Computed values

| formula | symmetry | case | method | work function [eV] |
|---|---|---|---|---|
| La3Co | Pnma | (001)-oriented surface, 6.5-Å-thick slab | r2SCAN meta-GGA | 2.53 |